Calculated properties

MoTa6, (10-11) film, approx. thickness: 8 Å, orientation: {653} (parent cubic basis), substitution: V for outermost Ta
functional: GGA-PBEsol
net spin moment: 0.1 μB/atom

Tl2PdCl6 [Fm-3m], (1 1 0) slab, d_slab = 13.7 Å
functional: HSE
calculated smallest valence-to-conduction band gap at the same k-point: 2.372 eV

CaSr4O5 [I4/m], (1 1 0) slab, d_slab = 16.9 Å
functional: HSE
calculated smallest valence-to-conduction band gap at the same k-point: 3.345 eV

Hg2CdS3 [Cmc2_1], (1 0 0) slab, d_slab = 12.4 Å
functional: HSE
electron affinity: 3.9 eV

L12 TiPd3 [Pm-3m], Nb substituting for Ti, 1 in 8
functional: GGA-PBEsol
substitution energy E_sub: 1.4 eV

Ca2RuH6 [Fm-3m]
functional: r²SCAN
formation energy: -0.7 eV/atom

K2P3 [Fmmm], neutral phosphorus interstitial (P_{i}), supercell of 30 atoms, under phosphorus-rich conditions
functional: r²SCAN+D3(BJ)-ATM
remark: doubtful: it includes the strain energy of another functional's geometry
defect formation enthalpy ΔHf: 1.1 eV

PdCu2GeSe4 [I-42m], phosphorus on the selenium site (PSe), substituted fraction x = 1/16
functional: HSE
remark: doubtful: the cells may differ in a second way, such as a distortion that only some of them made, so their differences needn't come from the stated change
density of states within about 0.4 eV of the Fermi energy: 0.238 states/eV per atom

Bi5GaBa2 [I4mm], indium on the gallium site (InGa), substituted fraction x = 1/4
functional: SG4
substitution energy E_sub: -0.2 eV

Pb6SSeTe4 [P1], neutral missing tellurium atom (VTe) (site 3 of 4), 36-atom supercell
functional: M08-SO
calculated maximum gap around the Fermi energy: 2.228 eV
calculated electronic gap between occupied and empty levels: 2.228 eV

TiVRhGa [F-43m]
functional: r²SCAN+rVV10
largest local magnetic moment (spin contribution): 2.412 μB

Pd2ZrSi2 [I4/mmm], neutral missing silicon atom (VSi), 25-atom simulation cell, with respect to the elemental phases
functional: SCAN
remark: doubtful: it includes the strain energy of another functional's geometry
defect formation enthalpy ΔHf: 2.4 eV

SnTa2 [I4/mmm], (1 1 0) slab, d_slab = 10.0 Å
functional: r²SCAN
average nearest-neighbor distance: 2.799 angstrom
film thickness measured between the outermost atomic centers: 8.222 angstrom
smallest interatomic separation: 2.738 angstrom

CaBa2B2S6 [C2/m], phosphorus on the sulfur site (PS) (site 1 of 2), substituted fraction x = 1/18
functional: GGA-PBEsol
remark: doubtful
calculated maximum gap around the Fermi energy: 1.063 eV

monoclinic NbAlO4, manganese on the aluminum site (MnAl), substituted fraction x = 1/6
functional: DFT-LDA
total spin magnetic moment of the cell: 4 μB
largest local magnetic moment (spin contribution): 3.443 μB

ZnBe2BaB2O6F2 [P-3], neutral boron on the beryllium site (BBe), 42-atom simulation cell, with respect to the elemental phases
functional: optPBE-vdW
remark: doubtful: it includes the strain energy of another functional's geometry
defect formation enthalpy ΔHf: 4.6 eV